Computed values

| Formula | Symmetry | Method | Result |
|---|---|---|---|
| LaYSe₂ | R-3m | r²SCAN+rVV10 | Drude plasma energy ħΩ_p 5.37 eV; RMS Fermi velocity 7.48 ×10⁵ m/s; ρλ 13.5 ×10⁻¹⁶ Ω m²; minimum plasma energy ħω_p 5.30 eV; largest principal plasma frequency 5.51 eV; electrical resistivity times electron mean free path (ρ·λ) for transport along the best axis 12.9 ×10⁻¹⁶ Ω m² |
| Pd₃AuZn₈ | C2/m | r2SCAN | Im ε_inter at ħω = 0.5 eV 44; Im ε_inter at ħω = 0.75 eV 22; Im ε_inter at ħω = 1 eV 13; Im ε_inter at ħω = 1.25 eV 9.7; Im ε_inter at ħω = 1.5 eV 9.0; Im ε_inter at ħω = 2 eV 8.7 |
| NaUBr₆ | C2 | r²SCAN+U | electron DOS mass mde 19 m0; effective density of states at the conduction band edge at room temperature 2.1e+21 cm⁻³; splitting between the lowest CB and the next like-spin CB 0.00 eV; valence-band hole effective mass 3.2 m0; valence-band density-of-states effective mass 4.1 m0; effective valence band density of states (300 K) 2.1e+20 cm⁻³ |
| ScIrZn₂ | Pmmn | r2SCAN | avg. Im ε_inter for λ from 800 to 2500 nm 24 |